First-principles data

SnBeAg$_2$S$_4$ (I-4, No. 82)
functional: r2SCAN+SOC
bandgap (r2SCAN, SOC included): 1.40 eV

double perovskite CuBiCs$_2$Cl$_6$
functional: r2SCAN+SOC
bandgap (r2SCAN, SOC included): 0.81 eV

calcite-type GaBO$_3$
functional: r2SCAN+SOC
bandgap (r2SCAN, SOC included): 5.03 eV

ordered Mg$_{0.8}$Cd$_{0.2}$S (I-4m2, No. 119)
functional: r2SCAN+SOC
bandgap (r2SCAN, SOC included): 3.23 eV

Ba3Sb2(PO4)4 (C2/c)
functional: r2SCAN+SOC
bandgap (r2SCAN, SOC included): 4.52 eV

K-struvite (KMgPO$_4$·6H$_2$O)
functional: r2SCAN+SOC
bandgap (r2SCAN, SOC included): 5.46 eV

C$_{17}$H$_{18}$O$_2$ (P2$_1$, No. 4)
functional: r2SCAN+SOC
bandgap (r2SCAN, SOC included): 3.25 eV

Ga$_3$PdLi$_3$O$_8$ (R-3m, No. 166)
functional: r2SCAN+SOC
bandgap (r2SCAN, SOC included): 2.34 eV